Computed values

2H-SiC
functional: MACE-MPA-0+D3(BJ) (machine-learned potential)
ΔE relative to R3m: 9.25 meV/atom